DFT results

At the PBEsol ΔSCF on r2SCAN+rVV10 geometries level, an F atom (in C4F3; bonded to C; F-C 1.30 Å) of reacted hexafluorobutadiene (split into 3 × F (on Al) and C4F3 (on Al and N)) on clean (10-10)-oriented AlN surface (areal coverage of 1.08 per square nanometer) (remark: its lab check passed, but had no case like this; other products may be lower) shows a F 1s core ionization energy (relative to the vacuum level of the surface with no adsorbate, calibrated using one experimental peak) of 691.98 eV.